Computed values

compound & case & method & remark & out-of-plane IR intensity per cell [km/mol] \\
\hline
α-cristobalite SiO2(101) with 4.9 single silanols per nm² & band of the torsion of OH bonded to Hf (one mode per cell) at the reacting site after the step O-HfI3* + H2O → O-HfI2(OH)* + HI (earlier: HfI4 binds at O-H and loses I as HI), 1.6 nm² cell & rev-vdW-DF2 & not checked against measurements; the product may have lower forms; less sure, as it couples to atoms that were held & 11 \\